Simulation summary

- AlAs₂In₂Sb (space group I4̄m2): r²SCAN+SOC (remark: doubtful: it includes the strain energy of another functional's geometry) E_form -0.37 eV atom⁻¹